Simulation summary

LDA (VWN) predicts that V2CuAl (space group P4/mmm) has an average DOS within approximately ±0.2 eV of the Fermi level of 0.923 states/eV per atom and an average band velocity magnitude at EF of 2.998 10⁵ m/s.

r2SCAN meta-GGA predicts that Zr2NbMoC3 (space group R3m) (on the lattice of Ta2NbMoC3) has an average DOS within approximately ±0.2 eV of the Fermi level of 0.404 states/eV per atom.